First-principles data

* AlH2I adsorbed on Al-terminated Ni2Al3(10-11): detailed balance with unit sticking on RPBE//rev-vdW-DF2 (remark: the same calculation in rev-vdW-DF2 missed its lab check on binding energies) log10 of the desorption rate constant in s⁻¹ (200 °C) -3.0, log10 of the desorption rate constant in s⁻¹ (300 °C) 0.4, log10 of the desorption rate constant in s⁻¹ (400 °C) 2.8
* Al(CH3CH(CH2)CH3)2(dmap) adsorbed on Al/Cu-terminated η2-CuAl(001) (axes b < c < a), dmap: 1-dimethylamino-2-propoxide: detailed balance with unit sticking on r²SCAN+rVV10//rev-vdW-DF2 (remark: the same calculation in rev-vdW-DF2 missed its lab check on binding energies) log10 of the desorption rate constant in s⁻¹ (200 °C) -6.5, log10 of the desorption rate constant in s⁻¹ (300 °C) -2.0, log10 of the desorption rate constant in s⁻¹ (400 °C) 1.2